DFT results

HSE06+D3(BJ)//r2SCAN+rVV10 gives a 6-atom W cluster on bare β-Si3N4(0001) (lowest form found, unreacted with the surface) (remark: the same calculation in r2SCAN+rVV10 missed its lab check; the intact adatom is only metastable; rests on an intact structure that is metastable against reacting with the surface; the program warned about an electronic state; the surface is metastable, as it has a lower form) an energy per atom to break the cluster up completely into isolated adatoms on the surface of -0.34 eV.
DFT-PBEsol gives a 4-atom Cu cluster on hydroxylated monoclinic HfO$_{2}$(-111), with 2.3 terminal OH and 2.3 bridging OH per nm² (lowest form found, unreacted with the surface) (remark: the same calculation in r2SCAN+rVV10 missed its lab check) an energy per atom to break the cluster up completely into isolated adatoms on the surface of 1.29 eV.
HSE06+D3(BJ)//r2SCAN+rVV10 predicts that an Fe cluster (n = 6) deposited on α-cristobalite SiO$_{2}$(101) with 4.9 Q³ (single) silanols per nm² (lowest form found, unreacted with the surface) (remark: the same calculation in r2SCAN+rVV10 missed its lab check; may include a change of the surface itself; rests on an intact structure that is metastable against reacting with the surface) has an energy per atom to break the cluster up completely into isolated adatoms on the surface of 1.21 eV, an E$_{bind}$ per atom, free-atom reference (positive = stable) of 1.79 eV and an energy to split into supported clusters of 4 and 2 atoms of 3.50 eV.